compound & space group & theory & modulus of rigidity [GPa] & elastic modulus [GPa] \\
\hline
triclinic GaTe$_{3}$Cl$_{4}$ & P1, triclinic & r2SCAN+rVV10 & 4 & 11 \\